Calculated properties

Task: estimate the r2SCAN result for NiCu (R-3m, No. 166).
Answer: lowest zone-center optical phonon frequency (negative if imaginary) 92.72 1/cm